Within DFT (r2SCAN), V5Cr6Mn in Cmmm is found to have an average net Bader charge per V atom of 0.46 e, an average net Bader charge per Cr atom of -0.32 e and an average net Bader charge per Mn atom of -0.37 e.
Y3Cu2Ge4 in C2/m was studied in DFT (r2SCAN), where its average net Bader charge per Y atom equals 1.70 e, its average net Bader charge per Cu atom equals -0.55 e and its average net Bader charge per Ge atom equals -1.00 e.
LaCoS3 in Pnma was studied in DFT (r2SCAN), where its average net Bader charge per La atom equals 1.88 e, its average net Bader charge per Co atom equals 0.82 e and its average net Bader charge per S atom equals -0.90 e.
Within r²SCAN+rVV10, La5InTe8 in I-4 is found to have an average net Bader charge per La atom of 1.71 e, an average net Bader charge per In atom of 0.53 e and an average net Bader charge per Te atom of -1.13 e.
Bi5Ti2O12 in C2/m was studied in DFT (r2SCAN), where its average net Bader charge per Bi atom equals 2.04 e, its average net Bader charge per Ti atom equals 2.31 e and its average net Bader charge per O atom equals -1.23 e.
Within DFT (r2SCAN), Sr2Ca5Sn3N2 in Cmmm is found to have an average net Bader charge per Sr atom of 1.32 e, an average net Bader charge per Ca atom of 1.35 e, an average net Bader charge per Sn atom of -1.77 e and an average net Bader charge per N atom of -2.04 e.
K2Dy4Cu4Se9 in C2/m was studied in DFT (r2SCAN), where its average net Bader charge per K atom equals 0.82 e, its average net Bader charge per Dy atom equals 1.87 e, its average net Bader charge per Cu atom equals 0.34 e and its average net Bader charge per Se atom equals -1.16 e.
TaIrSi in P21/m was studied in DFT (r2SCAN), where its average net Bader charge per Ta atom equals 1.42 e, its average net Bader charge per Ir atom equals -1.74 e and its average net Bader charge per Si atom equals 0.32 e.
Within DFT (r2SCAN), LaAsS in Pnma is found to have an average net Bader charge per La atom of 1.83 e, an average net Bader charge per As atom of -0.53 e and an average net Bader charge per S atom of -1.30 e.
Within DFT (r2SCAN), ordered Cd0.8Zn0.2O in R3m is found to have an average net Bader charge per Cd atom of 1.20 e, an average net Bader charge per Zn atom of 1.26 e and an average net Bader charge per O atom of -1.21 e.
Within DFT (r2SCAN), ZnGeN2 in I-42d is found to have an average net Bader charge per Zn atom of 1.12 e, an average net Bader charge per Ge atom of 2.08 e and an average net Bader charge per N atom of -1.60 e.
Within DFT (r2SCAN), ScZrRuCu in P4mm is found to have an average net Bader charge per Sc atom of 1.51 e, an average net Bader charge per Zr atom of 1.47 e, an average net Bader charge per Ru atom of -1.71 e and an average net Bader charge per Cu atom of -1.27 e.
Eu2H3I in P-3m1 was studied in DFT (r2SCAN), where its average net Bader charge per Eu atom equals 1.42 e, its average net Bader charge per H atom equals -0.69 e and its average net Bader charge per I atom equals -0.76 e.
Within r²SCAN+U, NiPtCrO6 in P-31c is found to have an average net Bader charge per Ni atom of 1.45 e, an average net Bader charge per Pt atom of 1.83 e, an average net Bader charge per Cr atom of 2.08 e and an average net Bader charge per O atom of -0.89 e.
Within DFT (r2SCAN), ErVO4 in I41/amd is found to have an average net Bader charge per Er atom of 2.28 e, an average net Bader charge per V atom of 2.27 e and an average net Bader charge per O atom of -1.14 e.
Within DFT (r2SCAN), YScCu2Sn2 in P3m1 is found to have an average net Bader charge per Y atom of 1.62 e, an average net Bader charge per Sc atom of 1.53 e, an average net Bader charge per Cu atom of -0.66 e and an average net Bader charge per Sn atom of -0.92 e.